compound & system & functional & remark & mean energy of the third-lowest majority-spin W d level in the conduction band (above the valence band edge) [eV] & bottom of the third-lowest majority-spin W d level in the conduction band (above the valence band edge) [eV] & top of the third-lowest majority-spin W d level in the conduction band (above the valence band edge) [eV] & filling of the third-lowest majority-spin W d level in the conduction band [%] & share on W of the third-lowest majority-spin W d level in the conduction band [%] \\
\hline
rhombohedral InGaZnO$_4$ (R3m) with W substituting for 25% of the Ga (3.1×10²¹ dopants per cm³) & layered Ga/Zn ordering, periodically repeated neutral impurities of C$_s$ symmetry, r2SCAN lattice of the pure host crystal, spin-orbit coupling not included & HSE06 on r2SCAN geometries & not checked against measurements; another form is close in energy, and other methods may prefer it; dopant states pin the Fermi level, so the carrier count is an estimate & 5.22 & 5.15 & 5.31 & 0.0 & 57 \\
SnO$_2$:W (P42/mnm, 6.25% of the Sn sublattice, [W] = 1.7×10²¹ cm⁻³) & regularly spaced neutral dopants, constrained to the pristine r2SCAN cell, no SO coupling & LAK on r2SCAN geometries & not checked against measurements; dopant states pin the Fermi level, so the carrier count is an estimate & 4.06 & 4.02 & 4.15 & 0.0 & 74 \\